Calculated properties

Formula	Theory	Remark	Result
Al0.0625Ga0.9375As0.5P0.0625Sb0.4375/MgS0.0625Se0.9375 on InP(110)	HSE06 + spin-orbit coupling	-	valence band step from the second layer to the first layer 2.376 eV; calculated bandgap of the first layer 0.743 eV; calculated bandgap of the second layer 3.556 eV
Sb2Te3 on Mo0.5W0.5Se2	HSE06 with r2SCAN's spin-orbit shift	-	calculated bandgap of the bottom layer 1.759 eV; calculated bandgap of the top layer 0.718 eV
AgTaO₃/PbSnₓTi₁₋ₓO₃ (x = 0.75) heterojunction, (001) orientation, at the in-plane lattice constant of PrScO₃	a dielectric-dependent hybrid + spin-orbit coupling	this method failed a lab check: barrier for electrons	conduction band step from the first layer to the second layer 0.236 eV
amorphous Sc0.7Si0.3O1.65 on 4H-SiC	r2SCAN with hybrid band edges	a learned potential made the glass	valence band offset (barrier for holes from the semiconductor into the insulator) 2.394 eV